When the fourth intermediate in the aqueous cleavage of the Si-O bond of Si(OSiH3)2(NH2)-OSiH3 (a cluster model of silicon oxynitride) by HF (3 further explicit waters, etchant at 1 mol/L, associative path; at this point: adduct) is calculated with B3LYP-D4/C-PCM, the distance between the central Si and the leaving O is 1.960 angstrom, the new-bond length d(Si–F) is 1.690 angstrom and the angle between the newly formed bond and the leaving-group bond is 85 deg.
We ran B3LYP-D4/C-PCM on the first intermediate in the aqueous cleavage of the Si-O bond of Si(OH)3-OSiH3 (a cluster model of SiO2) by water (helped by HF) (3 further explicit waters, etchant at 1 mol/L, associative path; at this point: adduct) and found that its distance between the central Si and the leaving O is 1.690 angstrom.
When the third transition state for cleavage of the Si–O bond in the SiO2 cluster model Si(OH)3-OSiH3 by H2F3⁻ in aqueous solution (3 further explicit waters, etchant at 1 mol/L, associative path; at this point: H transfer) is calculated with B3LYP-D4/C-PCM, the distance between the central Si and the leaving O is 1.910 angstrom and the magnitude of the imaginary vibrational frequency is 407 cm^-1.
When the intermediate state in Si-O bond cleavage by F⁻(aq) in SiO2 modeled as the cluster Si(OH)3-OSi(OH)3 (6 further explicit waters, etchant at 1 mol/L, associative path; at this point: adduct) is calculated with B3LYP-D4/C-PCM, the distance between the central Si and the leaving O is 1.663 angstrom, the new-bond length d(Si–F) is 1.795 angstrom and the angle between the newly formed bond and the leaving-group bond is 89 deg.